First-principles data

## Ni_Se defect in a free-standing 2H-WSe$_2$ monolayer
r²SCAN+rVV10 results
remark: a lower bound, as the guest's own compounds aren't counted; not checked against measurements
ΔE$_f$, neutral charge state, W-rich, Ni supplied by fcc Ni: 2.60 eV
ΔE$_f$, neutral charge state, Se-rich, Ni supplied by fcc Ni: 3.41 eV